We ran optB88-vdW//rev-vdW-DF2 on the decomposition of surface-bound CH₃CH₂CH₂CH to surface-bound CH₃CH₂CH₂C and hydrogen adatom on Ir(111) (remark: the same calculation in rev-vdW-DF2 missed its lab check; the saddle is mainly another motion than the bond's breaking) and found that its activation barrier from the adsorbed reactant is 0.09 eV. When the reaction CHC(CH)N* → CHCCH* + N* on Mo(111) is calculated with r2SCAN+rVV10//rev-vdW-DF2 (remark: the same calculation in rev-vdW-DF2 missed its lab check), the activation barrier from the adsorbed reactant is 0.76 eV. When the formation of Mo(NH)F₅* and F* from Mo(NH)F₆* on the Mo/N-terminated β-Mo₂N(001) slab is calculated with r2SCAN+rVV10//rev-vdW-DF2 (remark: the same calculation in rev-vdW-DF2 missed its lab check; may include the slab's own magnetism), the activation barrier from the adsorbed reactant is 0.17 eV. When N₂H₄* dissociation to NH₂NH* + H* on CH₂CHCH₂/Rh(111) with 3.0 CH₂CHCH₂ species/nm² (simulation cell of 1.01 nm² in the surface plane) is calculated with rev-vdW-DF2 (remark: this method missed its lab check on clean surfaces' barriers), the activation barrier from the adsorbed reactant is 0.65 eV, the reverse activation barrier from the separately adsorbed products is 1.11 eV and the energy of the transition state less that on the clean surface, both relative to the gas is 0.37 eV. We ran rev-vdW-DF2 on the elementary step BHOC(CH₃)(CHC(CH₃)(O))* → BOC(CH₃)(CHC(CH₃)(O))* + H* over the Cu(111) slab (remark: this method missed its lab check) and found that its activation barrier from the adsorbed reactant is 0.38 eV. When CHCHCC* → C₂H₂* + C2* on Al/Ir-terminated IrAl(110) is calculated with optB88-vdW//rev-vdW-DF2 (remark: the same calculation in rev-vdW-DF2 missed its lab check), the activation barrier from the adsorbed reactant is 1.39 eV. When SiH₃CH₂CHCH₂* -> SiH₂CH₂CHCH₂* + H* on δ-Ni₂Si(100) with Ni termination, in the b < a < c setting is calculated with RPBE//rev-vdW-DF2 (remark: it probably has a faster way to split), the activation barrier from the adsorbed reactant is 0.03 eV and the energy of the transition state relative to the gas-phase reactant is -1.60 eV. When the reaction CH2* → CH* + H* on Al-terminated θ-CuAl2(001) is calculated with optB88-vdW//rev-vdW-DF2 (remark: the same calculation in rev-vdW-DF2 missed its lab check; the surface itself rearranges), the activation barrier from the adsorbed reactant is 1.38 eV. We ran r2SCAN+rVV10//rev-vdW-DF2 on the reaction N2H4* → 2 NH2* on N-terminated ε-TaN(10-11) (remark: the same calculation in rev-vdW-DF2 missed its lab check) and found that its activation barrier from the adsorbed reactant is 0.33 eV and its energy of the transition state relative to the gas-phase reactant is -1.90 eV. We ran rev-vdW-DF2 on the decomposition of surface-bound CCCCC to surface-bound CCC and C2 on silicon-terminated tetragonal MoSi₂(112) (remark: this method missed its lab check; the surface itself rearranges) and found that its activation barrier from the adsorbed reactant is 2.04 eV. We ran RPBE//rev-vdW-DF2 on the reaction HCO* → CH* + O* on Si-terminated CoSi2(111) and found that its activation barrier from the adsorbed reactant is 1.08 eV. When the reaction CoH(PF3)4* → CoH(PF3)3* + PF3* on Al/Co-terminated CoAl(110) is calculated with RPBE//rev-vdW-DF2 (remark: only an estimate, as no saddle converged; a reactant or product has no intact minimum; further bonds break past the saddle; the reactant is unbound in this method, so this means little), the activation barrier from the adsorbed reactant is 2.07 eV. We ran rev-vdW-DF2 on the decomposition of surface-bound HCHO to surface-bound CH₂ and oxygen adatom on Ni(111) (remark: this method missed its lab check) and found that its activation barrier from the adsorbed reactant is 0.82 eV and its energy of the transition state relative to the gas-phase reactant is -0.20 eV. We ran RPBE//rev-vdW-DF2 on the decomposition of surface-bound CCHCHCHCC to surface-bound CCHCCHCC and hydrogen adatom on Ru(101̄5) (remark: the barrier may be far too high, as the path may not begin at the reactant's lowest pose) and found that its activation barrier from the adsorbed reactant is 1.71 eV. When the reaction cyclo[C(CH2CH3)(SiI2)CHCHCHCH]* → cyclo[C(CH2CH3)(SiI)CHCHCHCH]* + I* on Si-terminated IrSi(011) (axes b < a < c) is calculated with RPBE//rev-vdW-DF2, the activation barrier from the adsorbed reactant is 0.09 eV. We ran rev-vdW-DF2 on the reaction Ti(NH3)CpCl3* → Ti(NH3)CpCl2* + Cl* on N/Ti-terminated TiN(100) (remark: this method missed its lab check) and found that its activation barrier from the adsorbed reactant is 0.56 eV. We ran r2SCAN+rVV10//rev-vdW-DF2 on the surface reaction C5H4(C2H5)* → cyclo[C(CHCH₃)CHCHCHCH]* + H* on the (0001) facet of Co (remark: the same calculation in rev-vdW-DF2 missed its lab check) and found that its activation barrier from the adsorbed reactant is 0.54 eV. When cleavage of hydrogen from surface-bound CH₃, with CH₂ and H both staying adsorbed, on NiSi₂(111) terminated by silicon is calculated with r2SCAN+rVV10//rev-vdW-DF2 (remark: the same calculation in rev-vdW-DF2 missed its lab check), the activation barrier from the adsorbed reactant is 2.01 eV. We ran optB88-vdW//rev-vdW-DF2 on CH₃NH₂(a) → CH₂NH₂(a) + H(a) on RhAl(110)-Al/Rh (remark: the same calculation in rev-vdW-DF2 missed its lab check) and found that its activation barrier from the adsorbed reactant is 1.07 eV and its energy of the transition state relative to the gas-phase reactant is -0.04 eV. We ran r2SCAN+rVV10//rev-vdW-DF2 on AlHCl(a) → AlH(a) + Cl(a) on NiAl(110)-Al/Ni (remark: the same calculation in rev-vdW-DF2 missed its lab check; the saddle has no imaginary mode on a rigid slab) and found that its activation barrier from the adsorbed reactant is 0.70 eV. When the reaction BN* → B* + N* on Al-terminated RuAl(100) is calculated with RPBE//rev-vdW-DF2, the activation barrier from the adsorbed reactant is 2.14 eV. When the decomposition of adsorbed SiIN(C(CH₃)(NCH₃))(CH₃) to adsorbed SiN(C(CH₃)(NCH₃))(CH₃) and adsorbed I over the Ru/Si-terminated (110) surface of RuSi in the CsCl structure is calculated with optB88-vdW//rev-vdW-DF2 (remark: the same calculation in rev-vdW-DF2 missed its lab check; the surface itself rearranges), the activation barrier from the adsorbed reactant is 0.41 eV. We ran optB88-vdW//rev-vdW-DF2 on OH* → H* + O* on Si-terminated TaSi₂(101̄2) (remark: the same calculation in rev-vdW-DF2 missed its lab check) and found that its activation barrier from the adsorbed reactant is 0.80 eV. When the surface reaction CH₃CH(a) → CH₃(a) + CH(a) over Si-terminated PtSi(011) (axes b < a < c) is calculated with r2SCAN+rVV10//rev-vdW-DF2 (remark: the same calculation in rev-vdW-DF2 missed its lab check), the activation barrier from the adsorbed reactant is 2.36 eV.